Simulation summary

- InGaO3 in Cm: HSE06@PBE computed VBM–CBM gap 2.7 eV [expt.: InGaO3 (β-Ga2O3 type, C2/m): band gap 3.3 eV (approximate)]